{"compound": "gaseous ReBr5", "system": "name: rhenium pentabromide", "method": "binary-encounter-Bethe (BEB) theory on Hartree-Fock orbitals with an ωB97M-V threshold", "remark": "not checked against measurements; its ionization threshold is unsure; Hartree-Fock's electronic state may differ from DFT's", "peak total electron-impact ionization cross section [Å²]": 23.6, "electron energy at the peak of the ionization cross section [eV]": 64}
{"compound": "gaseous GeH2", "system": "name: germylene", "method": "binary-encounter-Bethe (BEB) theory on Hartree-Fock orbitals with an ωB97M-V threshold", "peak total electron-impact ionization cross section [Å²]": 5.04}
{"compound": "gaseous AlMe(NH2)", "system": "name: amido(methyl)aluminium", "method": "binary-encounter-Bethe (BEB) theory on Hartree-Fock orbitals with an ωB97M-V threshold", "remark": "not checked against measurements", "peak total electron-impact ionization cross section [Å²]": 9.08, "electron energy at the peak of the ionization cross section [eV]": 64}
{"compound": "gaseous SiF2I2", "system": "name: difluorodiiodosilane", "method": "binary-encounter-Bethe (BEB) theory on Hartree-Fock orbitals with an ωB97M-V threshold", "remark": "not checked against measurements", "peak total electron-impact ionization cross section [Å²]": 13.2, "electron energy at the peak of the ionization cross section [eV]": 67}